Simulation summary

Formula & System & Method & Remark & Result \\
\hline
CHCHCHCH on Si-terminated C54-TiSi$_{2}$(111) & - & rev-vdW-DF2 & - & shortest adsorbate-to-substrate C–Si bond distance 1.86 Å; shortest adsorbate-to-substrate C–Ti bond distance 2.36 Å; carbon–hydrogen bond length in the adsorbate 1.09 Å; maximum C-C bond length within the adsorbate 1.43 Å \\
CH3C(CH)N adsorbed on Si-terminated hexagonal MoSi2(10-11) & - & rev-vdW-DF2 & - & shortest adsorbate-to-substrate C–Si bond distance 1.86 Å; shortest adsorbate-to-substrate C–Mo bond distance 2.48 Å; shortest adsorbate-to-substrate N–Si bond distance 1.76 Å; shortest adsorbate-to-substrate N–Mo bond distance 2.17 Å; longest C-H bond length in the adsorbate 1.10 Å; maximum C-C bond length within the adsorbate 1.51 Å \\
CH$_{2}$CCHCCH$_{2}$ adsorbed at the (011) face of PtSi with Si termination (axis convention b < a < c) & - & rev-vdW-DF2 & - & shortest adsorbate-to-substrate C–Si bond distance 1.89 Å; shortest adsorbate-to-substrate C–Pt bond distance 2.17 Å; maximum C-C bond length within the adsorbate 1.52 Å \\
chain-C6 adsorbed on Si-terminated MnP-type RhSi(011) (axes b < a < c) & chain-C6: a chain of bare carbon atoms & rev-vdW-DF2 & - & shortest adsorbate-to-substrate C–Si bond distance 1.79 Å; shortest adsorbate-to-substrate C–Rh bond distance 2.08 Å; maximum C-C bond length within the adsorbate 1.43 Å \\
CH2OH adsorbed on Si-terminated CoSi2(111) & - & rev-vdW-DF2 & - & shortest adsorbate-to-substrate C–Si bond distance 1.96 Å; longest C-H bond length in the adsorbate 1.11 Å; carbon–oxygen bond length in the adsorbate 1.41 Å; oxygen–hydrogen bond length in the adsorbate 0.98 Å \\
CH3N(CH3)CH2C(CH3)O adsorbed on Ni/Si-terminated NiSi(010) (axes b < a < c) & - & rev-vdW-DF2 & - & shortest adsorbate-to-substrate C–Si bond distance 2.00 Å; shortest adsorbate-to-substrate O–Si bond distance 1.68 Å; shortest adsorbate-to-substrate N–Ni bond distance 2.13 Å; d(C–C) in the adsorbate 1.52 Å; carbon–oxygen bond length in the adsorbate 1.45 Å; longest C-N bond length in the adsorbate 1.49 Å \\
cyclo[CCHCHCHCH] adsorbate on IrSi(011) with Si termination (axes b < a < c) & - & rev-vdW-DF2 & - & shortest adsorbate-to-substrate C–Si bond distance 1.90 Å; shortest adsorbate-to-substrate C–Ir bond distance 2.30 Å; maximum C-C bond length within the adsorbate 1.53 Å; longest C-H bond length in the adsorbate 1.10 Å \\
adsorbed CH$_{3}$C(CH$_{3}$)CH$_{3}$ on Si-terminated tetragonal WSi$_{2}$(112) & - & rev-vdW-DF2 & - & shortest adsorbate-to-substrate C–Si bond distance 1.95 Å; maximum C-C bond length within the adsorbate 1.54 Å \\
CHCHCHCCH adsorbed on Si-terminated NiSi2(111) & - & rev-vdW-DF2 & - & shortest adsorbate-to-substrate C–Si bond distance 1.87 Å; shortest adsorbate-to-substrate C–Ni bond distance 2.13 Å; carbon–hydrogen bond length in the adsorbate 1.10 Å; maximum C-C bond length within the adsorbate 1.45 Å \\
CCC on δ-Ni$_{2}$Si(100), Ni-terminated, in the b < a < c axis setting & - & rev-vdW-DF2 & - & shortest adsorbate-to-substrate C–Si bond distance 1.88 Å; shortest adsorbate-to-substrate C–Ni bond distance 1.93 Å; maximum C-C bond length within the adsorbate 1.37 Å \\
trifluoroacetylacetone (enol) adsorbed on bare Si(100), with buckled dimers (p(2×2)) & coverage 0.85 per nm², intact & r²SCAN+rVV10 & - & shortest C(adsorbate)-Si(surface) bond length 1.94 Å; shortest O(adsorbate)-Si(surface) bond length 1.69 Å; largest C-C bond length change upon adsorption 0.136 Å; largest change in C-O bond length on adsorption 0.133 Å; largest change in O-H bond length on adsorption -0.066 Å \\
CCCC adsorption on Ru/Si-terminated CsCl-type RuSi(110) & - & rev-vdW-DF2 & the surface itself rearranges & shortest adsorbate-to-substrate C–Si bond distance 1.86 Å; shortest adsorbate-to-substrate C–Ru bond distance 2.08 Å; maximum C-C bond length within the adsorbate 1.39 Å \\
CH2CHC adsorbed on Co/Si-terminated CoSi(100) & - & rev-vdW-DF2 & - & shortest adsorbate-to-substrate C–Si bond distance 1.84 Å; shortest adsorbate-to-substrate C–Co bond distance 2.12 Å; maximum C-C bond length within the adsorbate 1.47 Å; longest C-H bond length in the adsorbate 1.10 Å \\
atom of carbon bound to the Si termination of TiSi(210) (axes chosen so that b < c < a) & - & rev-vdW-DF2 & the surface itself rearranges & shortest adsorbate-to-substrate C–Si bond distance 1.81 Å; shortest adsorbate-to-substrate C–Ti bond distance 1.93 Å \\
CHNH adsorbed on the (010) surface of ScSi with mixed Sc/Si termination (lattice parameters c < a < b) & - & rev-vdW-DF2 & - & shortest adsorbate-to-substrate C–Si bond distance 1.85 Å; shortest adsorbate-to-substrate C–Sc bond distance 2.59 Å; shortest adsorbate-to-substrate N–Sc bond distance 2.22 Å; carbon–hydrogen bond length in the adsorbate 1.11 Å; carbon–nitrogen bond length in the adsorbate 1.44 Å; nitrogen–hydrogen bond length in the adsorbate 1.02 Å \\
CCC adsorbed on Si-terminated TaSi2(10-12) & - & rev-vdW-DF2 & the surface itself rearranges & shortest adsorbate-to-substrate C–Si bond distance 1.89 Å; shortest adsorbate-to-substrate C–Ta bond distance 2.25 Å; maximum C-C bond length within the adsorbate 1.36 Å \\
cyclo[CH$_{2}$CH$_{2}$CH$_{2}$CH$_{2}$CH]/Mo$_{3}$Si(110) adsorption system (Si-terminated surface) & - & rev-vdW-DF2 & - & shortest adsorbate-to-substrate C–Si bond distance 1.95 Å; maximum C-C bond length within the adsorbate 1.55 Å \\
C$_{2}$H$_{2}$ on Rh(111) with 15.9 preadsorbed Si atoms per nm² & 1.01 nm² cell & rev-vdW-DF2 & - & shortest adsorbate-to-substrate C–Si bond distance 1.82 Å; longest C-H bond length in the adsorbate 1.10 Å; d(C–C) in the adsorbate 1.41 Å \\
acetylacetone (enol) adsorbed on bare β-Si3N4(0001) & coverage 0.67 per nm², intact & r²SCAN+rVV10 & the surface is metastable, as it has a lower form; at best metastable, as a reacted form is lower in r2SCAN+rVV10 & shortest C(adsorbate)-Si(surface) bond length 2.00 Å; shortest O(adsorbate)-Si(surface) bond length 1.70 Å; shortest C(adsorbate)-N(surface) bond length 1.44 Å \\